Computed values

1. dissociation of adsorbed MoI₃ into adsorbed MoI₂ and I on Mo(110): rev-vdW-DF2 (remark: the barrier may be too low, as DFT didn't follow the whole path) Mo-I distance in the transition state (breaking bond) 3.53 Å, magnitude of the transition state's imaginary frequency (rigid slab) 51 cm-1, net Bader charge on the adsorbate in the transition state -1.10 e, zero-point correction to the forward barrier -0.01 eV